Simulation summary

| crystal | symmetry | case | functional | calculated band gap [eV] |
|---|---|---|---|---|
| Pd7AuAl8 | No. 8 | - | r2SCAN meta-GGA | 0.00 |
| YMn2Ga4 | No. 139 | (101) slab, t_film = 12.1 Å | HSE06 hybrid DFT | 0.00 |